{"compound": "m-zirconium(IV) oxide", "system": "Hf_{Zr}-Y_{Zr} complex, charge -1, atom: O with 2 Zr at 2.14 to 2.22 Å, 1 Hf at 2.18 Å and 1 Y at 2.25 Å, 2.2 Å from the defect", "method": "r2SCAN ΔSCF", "remark": "such values missed their lab check", "O 1s BE shift referenced to the same crystallographic site in the pristine host [eV]": -0.27, "O 1s binding energy minus its site-averaged value in the defect-free lattice [eV]": -0.04, "initial-state contribution to the O 1s core-level shift relative to the same site in the perfect crystal [eV]": -0.37, "core-hole screening component of the oxygen 1s XPS chemical shift vs. the same crystallographic site in the defect-free crystal [eV]": 0.10}
{"compound": "metal-insulator-metal stack (amorphous SiO2, Ru(0001) electrodes, O excess of 1.1 atoms/nm²)", "system": "O atom (bonded to 1 Si at 1.58 Å and 1 La at 2.25 Å with an angle of 110°; bonded to the added La; 3.5 Å into the amorphous SiO2 from the electrode's outer plane) at La on Si's site (2.8 Å into the amorphous SiO2 from the electrode's outer plane) in a stack", "method": "r2SCAN ΔSCF", "remark": "atoms' shifts narrowly missed their lab check; one small model of the interface; the shift's zero is unsure by a few tenths of an eV", "O 1s XPS peak shift toward higher binding energy relative to the mean line of defect-free a-SiO2 at 3–5.5 Å from the metal [eV]": -2.12}
{"compound": "m-phase HfO2(001) on an amorphous SiO2 layer", "system": "O atom (bonded to 1 O at 1.44 Å, 1 Hf at 2.06 Å and 1 Y at 2.44 Å; bonded to the added Y; 0.6 Å into the monoclinic HfO2 from the interface) at Y on Hf's site (charge +1; 1.0 Å into the monoclinic HfO2 from the interface) in a stack", "method": "r2SCAN ΔSCF on HSE06 geometries", "remark": "atoms' shifts narrowly missed their lab check; one small model of the interface; a final state kept from drawing electrons into an empty level", "ΔBE (O 1s, same atom, with defect minus without) [eV]": 3.06}
{"compound": "clean Cu(111)", "system": "O atom (in NO2; bonded to N, and to Cu of the surface; one of 2 alike) of reacted HNO3 (split into NO2 (on Cu) and OH (on Cu)), adsorbed at an areal density of 1.14/nm²", "method": "RPBE ΔSCF on r2SCAN+rVV10 geometries", "remark": "not checked against measurements; other products may be lower", "O 1s binding energy shift relative to O bonded to N in gas-phase HNO3 (work function of the adsorbate-free surface added) [eV]": -4.23}
{"compound": "hydroxylated anatase TiO2(001) surface (4.7 terminal OH/nm²)", "system": "O atom (bonded to Mo) of intact adsorbed MoO2Cl2, adsorbed at an areal density of 0.78/nm²", "method": "r2SCAN ΔSCF on r2SCAN+rVV10 geometries", "remark": "not checked against measurements; the real surface's full reconstruction is left out", "chemical shift ΔEb of the oxygen 1s binding energy relative to oxygen bonded to molybdenum in MoO2Cl2 vapour [eV]": -1.26, "initial-state contribution to the O 1s core-level shift relative to O bonded to Mo in gas-phase MoO2Cl2 [eV]": 0.31, "final-state term of ΔBE(O 1s) vs. gas-phase MoO2Cl2 (reference O bonded to Mo) [eV]": -1.57}
{"compound": "NH/TiN(111) (1 ML, bulk-continuation N sites)", "system": "O atom (bonded to C and Al; accepting an H bond from N) of intact adsorbed AlMe2(OiPr), adsorbed at an areal density of 1.08/nm²", "method": "RPBE ΔSCF on r2SCAN+rVV10 geometries", "remark": "not checked against measurements; an idealized termination; the hole is probably overscreened in this small cell", "core-level O 1s binding-energy shift (relative to O bonded to C and Al in gaseous AlMe2(OiPr), after adding the adsorbate-free surface's work function) [eV]": -3.09}
{"compound": "amorphous SiO2 between TaN(001) electrodes with 4.0 more O per nm²", "system": "O atom (bonded to 1 Si at 1.64 Å and 1 Ta at 1.91 Å with an angle of 134°; 2.5 Å from the defect's centre; 2.0 Å into the amorphous SiO2 from the electrode's outer plane) at an O vacancy (3.9 Å into the amorphous SiO2 from the electrode's outer plane) in a stack", "method": "PBEsol ΔSCF on r2SCAN geometries", "remark": "atoms' shifts narrowly missed their lab check; one small model of the interface; the shift's zero is unsure by a few tenths of an eV", "O 1s XPS peak shift toward higher binding energy relative to the mean line of defect-free a-SiO2 at 3–5.5 Å from the metal [eV]": -1.33, "initial-state component of the O 1s CLS vs. the mean line in defect-free a-SiO2 at 3–5.5 Å from the metal [eV]": 0.23, "final-state binding-energy shift ΔE_final of O 1s w.r.t. the site average in pristine a-SiO2 at a distance of 3 to 5.5 Å from the metal [eV]": -1.56}
{"compound": "Si(001) channel with La-doped HfO2/SiO2 as gate dielectric", "system": "O atom (bonded to 2 Si at 1.64 Å with an angle of 142°; 2.1 Å from the defect's centre; at the Si/SiO2 interface at the channel's lower face) at a Si dangling bond (backed by two Si and one O) with added Cl (charge 0; 0.4 Å into the amorphous SiO2 from the Si/SiO2 interface at the channel's lower face) in a stack", "method": "r2SCAN ΔSCF on HSE06 geometries", "remark": "atoms' shifts narrowly missed their lab check; one small model of the interface", "EB(O 1s) − mean EB(O 1s, interior of defect-free a-SiO2 on the upper channel face) [eV]": -1.16}
{"compound": "amorphous oxide with a metal composition of In:Ga:Zn = 2:1:2", "system": "O atom (neighbours Zn at 1.97 Å (which has 4 O), In at 2.05 Å (4 O), In at 2.17 Å (6 O), Zn at 2.44 Å (5 O); 2.22 Å from the defect) at an O vacancy (charge +2; the missing O was bonded to 2 In, 1 Ga and 1 Zn; nearest metals Zn at 2.0 Å, Ga at 2.5 Å, In at 2.6 Å, In at 2.7 Å and Ga at 2.8 Å)", "method": "HSE06 ΔSCF on r2SCAN geometries", "remark": "not checked against measurements; a learned potential made the glass; without the cell's charged background, about 0.2 eV higher per unit of positive charge", "XPS chemical shift ΔEb of the O 1s level relative to its mean in the defect-free film [eV]": -0.02}
{"compound": "amorphous HfO2 film on amorphous Al2O3", "system": "O atom (bonded to 3 Al at 1.76 to 1.95 Å; 3.8 Å from the defect's centre; 5.6 Å into the amorphous Al2O3 from the interface) at interstitial H (charge +1; 4.9 Å into the amorphous Al2O3 from the interface) in a stack", "method": "PBEsol ΔSCF on HSE06 geometries", "remark": "atoms' shifts narrowly missed their lab check; one small model of the interface", "O 1s core-level shift with respect to the mean binding energy in the interior of a-Al2O3 without the defect [eV]": 0.58, "initial-state contribution to the O 1s core-level shift relative to the mean line position inside defect-free amorphous Al2O3 [eV]": 0.51, "total minus initial-state O 1s BE shift, both measured from the mean line inside the amorphous Al2O3 with the defect absent [eV]": 0.07}
{"compound": "amorphous Al2O3 film on amorphous SiO2", "system": "O atom (bonded to 1 Si at 1.63 Å and 2 Al at 1.84 to 2.15 Å; 2.7 Å from the defect's centre; 0.3 Å into the amorphous SiO2 from the interface) at an O vacancy with added 2 H (charge 0; 1.3 Å into the amorphous Al2O3 from the interface) in a stack", "method": "HSE06 ΔSCF", "remark": "atoms' shifts narrowly missed their lab check; one small model of the interface", "ΔBE (O 1s, same atom, with defect minus without) [eV]": -0.30}
{"compound": "am-InGaZnO4 with a surface OH concentration of 6.9 per nm²", "system": "O atom (in Cl2HHfO; bonded to H and Hf, and to Ga of the surface; donating an H bond to O) of the adsorbed product of the step O-HfCl3* + H2O → O-HfCl2(OH)* + HCl (earlier: HfCl4 binds at O-H and loses Cl as HCl), adsorbed at an areal density of 0.86/nm²", "method": "PBEsol ΔSCF on r2SCAN+rVV10 geometries", "remark": "not checked against measurements; one small patch, and a learned potential made the glass; the surface is metastable, as it has a lower form; the product may have lower forms", "XPS chemical shift of O 1s vs. O bonded to 2 H in H2O(g) [eV]": -4.03}